Calculated properties

When monoclinic Y2MoO6(100) with a cubic SrO(100) overlayer, lattice match 2 is calculated with r2SCAN+rVV10, the work of separation is 0.781 J/m², the shortest distance across is 2.19 Å and the interface dipole is -1.82 eV. We ran r2SCAN+rVV10 on the ZrC(100)–1L SnO interface and found that its unrelaxed work of separation is 0.543 J/m², its spacing is 3.01 Å, its work function of the contact is 4.09 eV and its change of vacuum level on adding the sheet is -0.00816 eV. When cubic Si(100) with a FeB-type TiB(001) overlayer is calculated with r2SCAN+rVV10 (remark: this method failed a lab check: work of separation), the work of separation is 3.27 J/m². We ran r2SCAN+rVV10 on monoclinic Ga2O3(100) with a hexagonal Ti(10-10) overlayer (remark: this method failed a lab check: work of separation) and found that its work of separation is 2.19 J/m². When cubic YN(100) with an antifluorite Na2Te(110) overlayer is calculated with r2SCAN+rVV10, the work of separation is 0.482 J/m², the shortest distance across is 2.92 Å and the interface dipole is 0.515 eV. When Sr3Cu2Al2O5S2 (space group I4/mmm) is calculated with r²SCAN, the volume is 13.6 Å³ per atom. We ran r2SCAN+rVV10 on Ni(001) on Nb2O5(100) (B-type pentoxide structure) and found that its spacing is 1.68 Å. When cubic CdTe(110) with a B1 LiF(100) overlayer, lattice match 2 is calculated with r2SCAN+rVV10, the work of separation is 0.154 J/m², the shortest distance across is 3.23 Å and the interface dipole is -0.181 eV. When orthorhombic Ga1 Ir4 Pr1 (space group Pmma) is calculated with r²SCAN, the shear modulus is 88 GPa and the Young's modulus is 231 GPa. When rhombohedral Al2O3(01-12) with a NaCl-type InTe(100) overlayer is calculated with r2SCAN+rVV10 (remark: this method failed a lab check: work of separation), the work of separation is 0.494 J/m². We ran r2SCAN+rVV10 with HSE06 band edges on WTeSe on WSeS and found that its electron barrier from the lower sheet into the upper is 0.0778 eV. We ran r2SCAN+rVV10 on tetragonal Ga1 In1 O6 Te1 (space group P42nm) and found that its density is 6.69 g/cm³, its energy above competing phases is 37 meV/atom and its cohesive energy is 4.47 eV/atom. When Ca3MgHf3ZrO12 (space group P1) is calculated with r²SCAN, the bulk modulus is 168 GPa. We ran r2SCAN+rVV10 with HSE06 band edges on the cubic ZnSe(110)/cubic Ge(110) heterointerface and found that its valence offset (film less substrate) is -1.55 eV and its conduction offset (film less substrate) is 0.124 eV. In the lab, the interface of Ge with ZnSe shows a valence band offset of 1.4 eV (Ge's edge is the higher, amorphous and crystalline Ge on cleaved ZnSe, photoemission) and a conduction band offset of 0.51 eV (ZnSe's edge is the higher, average of several measurements, amorphous and crystalline Ge, photoemission). When trigonal Pr2O3(0001) with a tetragonal MgF2(110) overlayer is calculated with r2SCAN+rVV10, the work of separation is 1.12 J/m², the shortest distance across is 1.98 Å and the interface dipole is 0.920 eV. When cubic BAs(110) with a delafossite PtCoO2(01-12) overlayer is calculated with r2SCAN+rVV10 (remark: this method failed a lab check: work of separation), the work of separation is 1.57 J/m².